Formula	Space group	Case	Functional	Result	measured
ordered Ti0.5Zr0.5Ge	No. 187	-	DFT (PBEsol)	volumetric mass density 6.774 g/cc; mean nearest-neighbour distance 2.751 Å; unit-cell parameter a 3.047 Å; lattice constant c 8.669 Å; average nearest-neighbor distance at the 12-coordinate Zr site 2.961 Å	-
Pb2ScKS6	No. 38	-	DFT (r2SCAN)	volumetric mass density 3.671 g/cc; mean nearest-neighbour distance 2.447 Å; unit-cell parameter a 11.32 Å; b lattice parameter 5.240 Å; lattice constant c 10.54 Å; S-site bond distance averaged over the first neighbor shell 2.614 Å	-
Ca6N2SbAs	Fm-3m	-1.2% biaxial strain in the (110) plane	DFT (PBE)	volumetric mass density 3.507 g/cc; mean nearest-neighbour distance 2.589 Å; smallest first-neighbour distance of arsenic 3.370 Å; maximum distance from As to its first-shell neighbors 3.428 Å; lattice strain Δd/d_0 of the (110) planes 0.507 %	-
ordered Cs0.5K0.5Cl	No. 63	-	DFT (PBE)	volumetric mass density 2.682 g/cc; mean nearest-neighbour distance 3.193 Å; unit-cell parameter a 4.454 Å; b lattice parameter 21.90 Å; lattice constant c 6.169 Å; average nearest-neighbor distance at the 5-coordinate K site 3.087 Å	-
SnZnSe2	P3m1	-	DFT (PBEsol)	volumetric mass density 4.966 g/cc; mean nearest-neighbour distance 2.539 Å; unit-cell parameter a 3.972 Å; lattice constant c 8.371 Å; average nearest-neighbor distance at the 4-coordinate Sn site 2.957 Å	-
Al2CuCo	No. 99	-	DFT (PBE)	volumetric mass density 5.612 g/cc; mean nearest-neighbour distance 2.474 Å; unit-cell parameter a 3.163 Å; lattice constant c 5.219 Å; average nearest-neighbor distance at the 10-coordinate Co site 2.573 Å	-
HgS	No. 186	-	DFT (PBE)	volumetric mass density 7.131 g/cc; mean nearest-neighbour distance 2.599 Å; unit-cell parameter a 4.248 Å; lattice constant c 13.87 Å; average nearest-neighbor distance at the 4-coordinate Hg site 2.601 Å	HgS (alpha, P3121): density = 8.1 g/cm³ (298 K)
VAs2	No. 180	-	DFT (PBEsol)	volumetric mass density 7.369 g/cc; mean nearest-neighbour distance 2.709 Å; unit-cell parameter a 4.724 Å; lattice constant c 7.022 Å; average nearest-neighbor distance at the 10-coordinate As site 2.720 Å	-